First-principles data

crystal, case, method, remark, result
bare W(110), "reaction MoCl5 → MoCl4* + Cl* at a full inhibitor layer of (dimethylamino)dimethyl(3,3,3-trifluoropropyl)silane (bound by SiMe2(C2H4CF3)(NMe2) → SiC6H13NF3* + CH3*; 1.3 per nm²), less one molecule per cell,, 1.48 nm² cell, gas at 10 Pa", transition-state theory on r²SCAN+rVV10, not checked against measurements; a higher saddle may lie on the way; an unconfirmed saddle; with estimated vibrations, "log10(ν / s⁻¹) of the reaction out of the adsorbed state at 400 °C 13.2; lg(k/s⁻¹) for the reaction starting from the adsorbed state, 400 °C 11.4"
bare Cu(111), "reaction Ru(PhEt)(Et-chd) → Ru(PhEt)* + Et-chd* (Ru(PhEt)(Et-chd) = (1-ethyl-1,4-cyclohexadiene)(ethylbenzene)ruthenium) at a full inhibitor layer of butanethiol (bound by BuSH → C4H9S* + ½ H2; 6.1 per nm²), less one molecule per cell,, 1.48 nm² cell, gas at 10 Pa", transition-state theory on r²SCAN+rVV10, "not checked against measurements; a surface atom is drawn up, over an unknown barrier; from a constrained structure, not a true saddle; its electronic state is in doubt; the inhibitors move aside, over an unknown barrier; with estimated vibrations", "log10(ν / s⁻¹) of the reaction out of the adsorbed state at 250 °C 15.9; lg(k/s⁻¹) for the reaction starting from the adsorbed state, 250 °C -26.7"
"Ru(0001), with a quarter layer of O in hcp hollows (2×2)", "reaction [C6H5N]H* + Hf(NMe2)4 → [C6H5N]Hf(NMe2)3* + HNMe2 (Hf(NMe2)4 = tetrakis(dimethylamido)hafnium) at a full inhibitor layer of aniline (bound by aniline → C6H6N* + ½ H2; 4.0 per nm²), 1.76 nm² cell, gas at 10 Pa", transition-state theory on r²SCAN+rVV10, "not checked against measurements; from a constrained structure, not a true saddle; with estimated vibrations", "log10(ν / s⁻¹) of the reaction out of the adsorbed state at 250 °C 9.7; lg(k/s⁻¹) for the reaction starting from the adsorbed state, 250 °C -30.2"
amorphous HfO2 with 6.7 OH per nm², "reaction [C7H17NO2Si]H* + Hf(NMe2)4 → [C7H17NO2Si]Hf(NMe2)3* + HNMe2 (Hf(NMe2)4 = tetrakis(dimethylamido)hafnium) at a full inhibitor layer of (3-aminopropyl)triethoxysilane (bound by APTES + H* → SiC7H18NO2* + C2H6O; 1.7 per nm²), less one molecule per cell,, 1.19 nm² cell, gas at 10 Pa", transition-state theory on r²SCAN+rVV10, not checked against measurements; one patch of a glass that a learned potential made; the reference layer relaxed to a lower form; with estimated vibrations, "log10(ν / s⁻¹) of the reaction out of the adsorbed state at 250 °C 13.1; lg(k/s⁻¹) for the reaction starting from the adsorbed state, 250 °C -3.2"
clean Mo(110), "reaction Al(iBu)3 → C12H26Al* + H* (by C-H scission; Al(iBu)3 = triisobutylaluminium) at a full inhibitor layer of aniline (bound by aniline → C6H6N* + ½ H2; 2.6 per nm²), A = 1.54 nm², P = 10 Pa", transition-state theory on r²SCAN+rVV10, "not checked against measurements; from a constrained structure, not a true saddle; with estimated vibrations", "log10(ν / s⁻¹) of the reaction out of the adsorbed state at 250 °C 11.9; lg(k/s⁻¹) for the reaction starting from the adsorbed state, 250 °C -16.2"
amorphous SiO₂ surface bearing 4.1 OH groups per nm², "reaction Si(OH)(OtBu)3 → C12H27O4Si* + H* (by O-H scission; Si(OH)(OtBu)3 = tris(tert-butoxy)(hydroxy)silane) at a full inhibitor layer of (dimethylamino)trimethylsilane (bound by SiMe3(NMe2) + H* → SiC3H9* + C2H7N; 2.8 per nm²), less one molecule per cell,, A = 1.45 nm², P = 10 Pa", transition-state theory on r²SCAN+rVV10, not checked against measurements; one patch of a glass that a learned potential made; the slab has a lower form; with estimated vibrations, "log10(ν / s⁻¹) of the reaction out of the adsorbed state at 250 °C 12.0; lg(k/s⁻¹) for the reaction starting from the adsorbed state, 250 °C -3.3"
"Cu2O(100) with 5.6 bridging OH per nm² (a model of copper's native oxide), carrying the product of O-H* + MoO2(acac)2 → O-MoO2(acac)* + Hacac", "reaction MoO2(acac)* + H2 → MoHO(OH)(acac)*, A = 1.43 nm², P = 10 Pa", transition-state theory on r²SCAN+rVV10, not checked against measurements; the precursor's own reaction is doubtful; with estimated vibrations, "log10(ν / s⁻¹) of the reaction out of the adsorbed state at 250 °C 11.1; lg(k/s⁻¹) for the reaction starting from the adsorbed state, 250 °C -1.0"
clean Co(0001), "reaction Ru(tmm)(CO)3 → Ru(tmm)(CO)2* + CO* (Ru(tmm)(CO)3 = tricarbonyl(trimethylenemethane)ruthenium) at a full inhibitor layer of butylphosphonic acid (bound by BuPO3H2 → PC4H10O3* + ½ H2; 5.4 per nm²), less one molecule per cell,, A = 1.47 nm², P = 10 Pa", transition-state theory on r²SCAN+rVV10, "not checked against measurements; from a constrained structure, not a true saddle; the inhibitors move aside, over an unknown barrier; the top may be a constrained point on the way into the layer; with estimated vibrations", "log10(ν / s⁻¹) of the reaction out of the adsorbed state at 250 °C 12.6; lg(k/s⁻¹) for the reaction starting from the adsorbed state, 250 °C -26.2"
clean TiN(100) surface, "reaction [C2H5O]* + HfCl4 → Cl* + [C2H5O]HfCl3 at a full inhibitor layer of ethanol (bound by EtOH → C2H5O* + ½ H2; 6.7 per nm²), less one molecule per cell,, A = 1.78 nm², P = 10 Pa", transition-state theory on r²SCAN+rVV10, "not checked against measurements; from a constrained structure, not a true saddle; the constraint may raise the top; the products lie above the transition state; with estimated vibrations", "log10(ν / s⁻¹) of the reaction out of the adsorbed state at 250 °C 11.6; lg(k/s⁻¹) for the reaction starting from the adsorbed state, 250 °C 10.0"
Si(110) covered by a monolayer of hydrogen (one atom bound to each uppermost Si), "reaction Si-H* + MoO2Cl2 → Si-MoO2Cl* + HCl, A = 1.25 nm², P = 10 Pa", transition-state theory on r²SCAN+rVV10, "this method missed its lab check on sticking probabilities; a higher saddle may lie on the way; a spin crossing wasn't calculated; an unconfirmed saddle; from a constrained structure, not a true saddle", "log10(ν / s⁻¹) of the reaction out of the adsorbed state at 250 °C 12.4; lg(k/s⁻¹) for the reaction starting from the adsorbed state, 250 °C -3.5"
"amorphous Si3N4 with 4.3 NH2 and 4.3 NH per nm², carrying the product of N-H* + MoO2(acac)2 → N-MoO2(acac)* + Hacac", "reaction MoO2(acac)* + H2 → MoHO(OH)(acac)*, A = 2.33 nm², P = 10 Pa", transition-state theory on r²SCAN+rVV10, not checked against measurements; its edge-sharing tetrahedra may be unusually reactive; one patch of a glass that a learned potential made; the precursor's own reaction is doubtful; the reference surface relaxed to a lower form; the slab has a lower form; with estimated vibrations, "log10(ν / s⁻¹) of the reaction out of the adsorbed state at 250 °C 10.1; lg(k/s⁻¹) for the reaction starting from the adsorbed state, 250 °C -3.5"
bare amorphous Al₂O₃ substrate, "reaction Ru(tmm)(CO)3 → Ru(tmm)(CO)2* + CO (Ru(tmm)(CO)3 = tricarbonyl(trimethylenemethane)ruthenium) at a full inhibitor layer of aniline (bound by aniline → C6H6N* + H*; 2.7 per nm²), A = 1.11 nm², P = 10 Pa", transition-state theory on r²SCAN+rVV10, not checked against measurements; an unconfirmed saddle; one patch of a glass that a learned potential made; with estimated vibrations, "log10(ν / s⁻¹) of the reaction out of the adsorbed state at 250 °C 14.2; lg(k/s⁻¹) for the reaction starting from the adsorbed state, 250 °C -11.5"